DFT results

With r2SCAN, we obtain for ThSbTe in P4/nmm (+0.5% biaxial strain in the (001) plane) a strain perpendicular to the (001) plane of -0.413 %. Calculations on monoclinic Pt3ZrS4Se4 in P2/m with rVV10 (remark: doubtful: the gap is so narrow that the bands may be crossed or inverted) yield a calculated min. direct gap of 0.468 eV. Calculations on B2 LiPd with MACE-MPA-0 (machine-learned potential) yield a formation energy per atom of -0.43 eV/atom. Calculations on tetragonal ZrHfGe2O8 in I-4 (-1% uniaxial deformation along [110]) with PBE yield a cell volume per atom of 10.6 Å³/atom.